{"formula": "CsCa4AsO3", "sg": "P-6m2", "xc": "MACE-MPA-0 (machine-learned potential)", "C44 [GPa]": 10.97, "ν_VRH": 0.313, "polycrystalline longitudinal sound velocity [km/s]": 4.350, "shear sound speed (polycrystalline) [km/s]": 2.270, "Debye temperature derived from elastic moduli [K]": 254.6}
{"formula": "Pt₂NCl", "sg": "P-4m2, No. 115", "xc": "DFT (PBEsol)", "C44 [GPa]": 19.27, "ν_VRH": 0.409, "polycrystalline longitudinal sound velocity [km/s]": 3.925, "shear sound speed (polycrystalline) [km/s]": 1.540, "Debye temperature derived from elastic moduli [K]": 210.7}